Calculated properties

## α-cristobalite SiO2(101) with 4.9 single silanols per nm², reaction O-W(NtBu)2(NMe2)* + H2O → O-W(NtBu)(NHtBu)(NMe2)(OH)* (addition across a double bond; following O-H* + W(NtBu)2(NMe2)2 → O-W(NtBu)2(NMe2)* + HNMe2; the grafted W is bonded to one O of the surface), 1.63 nm² cell
transition-state theory on RPBE//r2SCAN+rVV10 results
remark: not checked against measurements
log10 surface reaction rate constant (s⁻¹, from the adsorbed state, 300 °C): 6.1
log10 surface reaction rate constant (s⁻¹, from the adsorbed state, 400 °C): 7.0

## β-Si3N4(10-10) with 4.5 NH2 and 4.5 NH per nm², etch step (*N)3Si(OH) + H2O(g) + H2O(g) → (*N)2Si(OH)2 + *NH + H2O(g) (H2O breaking the Si-N back bond, with a second H2O as the proton's relay), 1.32 nm² cell
transition-state theory on RPBE//r2SCAN+rVV10 results
remark: r2SCAN+rVV10 missed its lab check on barriers
log10 of the elementary-step rate constant in s⁻¹ from the adsorbed state at T = 25 °C: -36.9
log10 of the elementary-step rate constant in s⁻¹ from the adsorbed state at T = 250 °C: -16.2
log10 of the elementary-step rate constant in s⁻¹ from the adsorbed state at T = 600 °C: -5.2

## H-saturated Si(100)-2×1 (two H per dimer, one on each Si), reaction Si-H* + Ga(NMe2)3 → Si-Ga(NMe2)2* + HNMe2 (ligand exchange on a hydrogen-ended surface), 1.18 nm² supercell
transition-state theory on rev-vdW-DF2//r2SCAN+rVV10 results
remark: not checked against measurements
log10 surface reaction rate constant (s⁻¹, from the adsorbed state, 100 °C): 5.1
log10 surface reaction rate constant (s⁻¹, from the adsorbed state, 200 °C): 6.8
log10 surface reaction rate constant (s⁻¹, from the adsorbed state, 300 °C): 7.9
log10 surface reaction rate constant (s⁻¹, from the adsorbed state, 400 °C): 8.7